C interstitial (C_i) near the interface, nitrided SiO₂ on 4H-SiC polar faces, 5.5 Å into the amorphous SiO2 from interface 1, the Si face, (0001), of 4H-SiC against nitrided SiO2, bonded to 1 O + 1 Si at charge +2, bonded to 1 O + 2 Si at charge -1 | HISS (remark: one site in one model; shallow levels aren't counted; includes a wider rearrangement of the stack; the defect moves or rebonds away from this site) | favored charge state with the Fermi energy at the 4H-SiC VBM: 2 e | equilibrium charge state at EF = EC in 4H-SiC: -1 e